* MnP, (100) film, about 8 Å thick, with Te for the outermost P: LDA net magnetic moment μ 1.18 Bohr magnetons per atom
* MnFeGe$_4$, (100)-oriented film, about 9 Å thick, with Pb for the outermost Ge: PBE net magnetic moment μ 0.62 Bohr magnetons per atom
* CrFe2 (P-3m1), (10-10) surface, 6.9 Å film: PBEsol net magnetic moment μ 1.32 Bohr magnetons per atom
* Fe2PtPd (Pmmm), (110) surface, 8.7 Å film: LDA net magnetic moment μ 1.63 Bohr magnetons per atom
* karelianite (V$_2$O$_3$), (0001)-oriented surface, 4.7 Å film: r2SCAN+D3(BJ)-ATM (remark: doubtful: the result may owe much to the strain of another method's geometry) net magnetic moment μ 0.80 Bohr magnetons per atom
* Co$_2$Pd (11$\bar{2}$0) (P$\bar{3}$m1), 3.9 Å film: PBE net magnetic moment μ 1.41 Bohr magnetons per atom
* Fe$_2$CoNi (001) (Cmcm), 6.2 Å film: PBE net magnetic moment μ 2.05 Bohr magnetons per atom
* VCo$_3$N (P4/mmm): PBEsol (remark: doubtful) net magnetic moment μ 0.57 Bohr magnetons per atom
* Fe (Fm$\bar{3}$m): PBE (remark: doubtful) net magnetic moment μ 1.05 Bohr magnetons per atom; vs measured: Fe (bcc ferrite (α)): saturation moment per atom = 2.22 μB
* Mn2Al5 (P4/mbm): PBEsol net magnetic moment μ 0.54 Bohr magnetons per atom
* MnZnS$_2$ (11$\bar{2}$0) (P3m1), 7.7 Å film: PBEsol (remark: not the ground state) net magnetic moment μ 1.25 Bohr magnetons per atom
* CoPt$_2$Ni$_2$ (010) (Imm2), 3.6 Å film: PBEsol net magnetic moment μ 0.90 Bohr magnetons per atom
* CoFe (100) (C2/m), 12.7 Å film: PBE net magnetic moment μ 2.26 Bohr magnetons per atom
* TiVO$_4$ (Pc): PBE+rVV10L net magnetic moment μ 0.17 Bohr magnetons per atom
* Heusler MnCo$_2$Si (110), 7.9 Å film: vdW-DF2 net magnetic moment μ 1.13 Bohr magnetons per atom
* HfVO4, (110) film, about 7 Å thick ({100} on the underlying tetragonal axes): r2SCAN net magnetic moment μ 0.17 Bohr magnetons per atom